Within GGA-PBE, the (010) facet of TiSnO₄ (Cmmm, No. 65) (10.1 Å film) is found to have a ⟨dNN⟩ of 1.980 Å, a geometric slab thickness excluding atomic radii of 9.063 Å and a separation of the closest pair of atoms of 1.860 Å. The (001) facet of high-temperature clinoenstatite (MgSiO₃) (C2/c, No. 15) (4.9 Å film) was studied in r²SCAN, where its ⟨dNN⟩ equals 1.690 Å, its geometric slab thickness excluding atomic radii equals 3.643 Å and its separation of the closest pair of atoms equals 1.595 Å. Within r²SCAN, TiTaNb2N4 (P3m1) (under +1.5% of biaxial strain in the (0001) plane) is found to have a density of states N(E) averaged over approximately EF ± 0.4 eV of 0.303 states/eV per atom. La₂CdSnO₆ (P2₁/c, No. 14) was studied in MACE-MPA-0+D3(BJ) (machine-learned potential), where its formation energy equals -2.7 eV/atom. Within GGA-PBE, a neutral lead-on-iodine antisite defect (PbI) (4-fold site) in Li₄PbSe₂I₂ (P4/mmm, No. 123) (36-atom cell) is found to have an average outward movement of the atoms coordinating the defect site of -0.077 Å and a max. displacement of host atoms of 0.151 Å. Within GGA-PBE, GaAl2NAs2 (Imm2) is found to have a density of states N(E) averaged over approximately EF ± 0.4 eV of 0.041 states/eV per atom. ordered Ta₀.₈₇₅Nb₀.₁₂₅C (C2/m, No. 12) was studied in GGA-PBE, where its density of states N(E) averaged over approximately EF ± 0.4 eV equals 0.321 states/eV per atom. A neutral niobium-on-silicon antisite defect (NbSi) (site 4 of 4) in TiNbSi₄ (Amm2, No. 38) (30-atom cell, from the pure elements) was studied in GGA-PBEsol, where its defect formation enthalpy ΔHf equals 1.5 eV. Niobium substituting for molybdenum (NbMo) (site 1 of 4) in ordered MoS₀.₇₅Se₁.₂₅ (P3m1, No. 156) (1 in 12) was studied in rev-vdW-DF2 (remark: doubtful), where its net magnetic moment of the simulation cell (spin only) equals 0.140 Bohr magnetons and its highest spin moment of any atom equals 0.030 Bohr magnetons. Within SevenNet-l3i5 (machine-learned potential), TiNiSi₄ (R3̄m, No. 166) is found to have a C44 of 64.70 GPa, a VRH Poisson's ratio of 0.361, an aggregate compressional wave velocity VP of 6.318 km s⁻¹, a transverse acoustic velocity vT in polycrystalline form of 2.946 km s⁻¹ and a Debye temperature ΘD from the average sound velocity of 400.1 K. Antimony substituting for silicon (SbSi) (site 1 of 3) in NbSiC₂ (P3m1, No. 156) (1 in 9) was studied in AM05, where its density of states N(E) averaged over approximately EF ± 0.4 eV equals 0.364 states/eV per atom. Within GGA-PBEsol, the (010) surface of CuSe2 (Pnnm) (15.3 Å film) is found to have a density of states N(E) averaged over approximately EF ± 0.2 eV of 0.520 states/eV per atom. Within GGA-PBE, the (100) facet of Mn₂AlSb (P2₁, No. 4) (14.8 Å film) is found to have a ⟨dNN⟩ of 2.564 Å, a geometric slab thickness excluding atomic radii of 13.87 Å and a separation of the closest pair of atoms of 2.525 Å. In experiments on bulk MgSe (zinc blende, F-43m), the band gap is 4.05 eV (300 K). Within GGA-PBEsol, the (110) facet of zincblende MgSe (6.3 Å film) is found to have a calculated bandgap energy of 2.6 eV. GaAl₃B₂N₆ (Cm, No. 8) was studied in GGA-PBE, where its CBM effective mass equals 0.41 m_0. The neutral oxygen vacancy (VO) (site 2 of 2) in LaScNb₂O₈ (I4̄, No. 82) (24-atom cell) was studied in GGA-PBE, where its max. displacement of host atoms equals 0.241 Å.